DFT results

| crystal | system | method | remark | binding energy (positive if bound) relative to interstitial F 5.2 Å into the amorphous GeO2 (Fermi level at the CBM of Ge) [eV] |
|---|---|---|---|---|
| Ge dangling bond (backed by three O) with added F near the interface of nitrided GeO2 on Ge(001) | d_int = 5.1 Å (in a-GeO2, from interface #1) | r²SCAN | one site in one model; the site was built around H, so may be tight; a lower structure may be missing; not checked against measurements | 1.02 |